DFT results

TaW in Pm-3m, 1 + 1 superlattice; GGA-PBEsol; intrinsic resistivity at 300 K 5.8 uOhm cm